First-principles data

| Crystal | Symmetry | Case | Functional | Remark | Surface energy [J/m²] |
|---|---|---|---|---|---|
| Cu2CdGeTe3Se | Cm | (021) surface | r²SCAN+rVV10 | may be polar | 0.52 |
| triclinic Al$_7$VSi$_8$O$_{28}$ (1$\bar{1}$1) | P1, #1 | - | r2SCAN | - | 1.11 |
| orthorhombic SrLaAl$_3$O$_7$ (201) | Cmm2, #35 | - | r2SCAN | - | 1.40 |
| orthorhombic Sc$_2$TaN$_3$ (010) | Pnma, #62 | - | r²SCAN+rVV10 | - | 1.68 |
| tetragonal Ni$_5$Si (001) | P4/mmm, #123 | - | r2SCAN | - | 2.38 |
| tetragonal BaCuSeF (102) | P4/nmm, #129 | - | r2SCAN | - | 0.44 |
| rhombohedral (CS$_2$)(S$_{12}$) | R$\bar{3}$m, #166 | (01$\bar{1}$2) facet | r²SCAN+rVV10 | - | 0.13 |
| orthorhombic La$_3$Ni$_2$Si$_3$ (041) | Cmcm, #63 | no spin | r2SCAN | - | 1.06 |
| monoclinic LaCoO$_3$ (lanthanum cobaltite) | C2/c, #15 | (1$\bar{1}$1) facet | r2SCAN | - | 1.27 |
| orthorhombic CaSnO$_3$ (calcium stannate) | Pnma, #62 | (010) facet | r2SCAN | - | 1.49 |
| monoclinic CoTaTe$_3$ (100) | P2$_1$/m, #11 | - | r2SCAN | - | 0.04 |
| monoclinic PbZrO$_4$ (010) | P2/c, #13 | - | r2SCAN | - | 1.00 |
| tetragonal CaMg$_{24}$Zn$_3$Ni$_4$O$_{32}$ (100) | I4/mmm, #139 | - | r²SCAN+U | - | 1.04 |
| Gd3SnN | Pm-3m | (111) surface | r2SCAN | - | 1.17 |
| Ta5Nb2 | I4/mmm | (110) surface | r2SCAN | - | 2.47 |
| trigonal TiV$_3$C$_2$As$_2$ (0001) | P3m1, #156 | - | PBEsol | - | 1.93 |
| fluorite-type PtAl2 | Fm-3m | (331) surface | r2SCAN | - | 1.49 |
| rhombohedral Mo$_8$Ga$_{41}$ (10$\bar{1}$1) | R$\bar{3}$, #148 | - | r2SCAN | - | 1.01 |
| Rh2ZnGa | P4/mmm | (103) surface | r2SCAN | - | 2.01 |
| orthorhombic CdZn$_3$Se$_4$ (100) | Pmn2$_1$, #31 | - | r²SCAN+rVV10 | - | 0.48 |
| orthorhombic CsCu$_2$TaSe$_4$ (010) | Ama2, #40 | - | r²SCAN+rVV10 | - | 0.21 |
| tetragonal AcCu$_2$Zn$_9$ (001) | I4$_1$/amd, #141 | - | r2SCAN | - | 1.32 |
| hexagonal GdNi$_3$AlB (11$\bar{2}$2) | P6/mmm, #191 | - | r2SCAN | - | 1.68 |
| rhombohedral Fe$_6$AlGe (01$\bar{1}$5) | R$\bar{3}$m, #166 | - | r2SCAN | - | 2.02 |
| tetragonal Ba$_4$Mg(CN$_2$)$_4$F$_2$ (110) | I$\bar{4}$, #82 | - | r2SCAN | may be polar | 1.01 |
| ZrAu2Cd | Fm-3m | (211) surface | r2SCAN | - | 1.40 |
| Sr2GeSe4 | P21/m | (011) surface | r²SCAN+rVV10 | - | 0.39 |
| cubic GdPdCu$_4$ (110) | F$\bar{4}$3m, #216 | - | r2SCAN | - | 1.61 |
| trigonal NiGeTeO$_6$ (0001) | P$\bar{3}$1c, #163 | - | r2SCAN | - | 0.79 |
| orthorhombic Al$_2$VO$_5$ (001) | Cmcm, #63 | - | r²SCAN+U+rVV10 | - | 1.23 |
| tetragonal Sc$_5$Rh$_4$Ag (001) | P4/mmm, #123 | - | r2SCAN | - | 1.26 |
| rhombohedral CaGa$_2$As$_2$ (10$\bar{1}$4) | R$\bar{3}$m, #166 | - | r2SCAN | - | 0.52 |